DFT results

monoclinic CdIn<sub>2</sub>Br<sub>2</sub>Cl<sub>2</sub> in C2/m was studied in r2SCAN+rVV10, where its average electron effective mass equals 0.51 m0.